MoP in P-6m2, -1.5% biaxial strain in the (0001) plane, other dimensions held
functional: PET-MAD-S 1.6 (machine-learned potential)
elastic strain energy: 8.620 meV atom⁻¹
average in-plane normal stress (+ tensile, − compressive): -6.557 GPa

BiSbSeTe2 in R3m, +1.2% isotropic strain within the (0001) plane
functional: PBE+D3(BJ)
elastic strain energy: 1.965 meV atom⁻¹
average in-plane normal stress (+ tensile, − compressive): 0.849 GPa

TiO2 in P3221, +1.6% biaxial strain in the (0001) plane, other dimensions held
functional: GFN1-xTB (tight binding)
elastic strain energy: 3.220 meV atom⁻¹
average in-plane normal stress (+ tensile, − compressive): 1.856 GPa

KLaNbRuO6 in F-43m, -3% [111] uniaxial strain
functional: SevenNet-l3i5 (machine-learned potential)
elastic strain energy: 3.263 meV atom⁻¹
uniaxial stress (+ tensile, − compressive): -4.588 GPa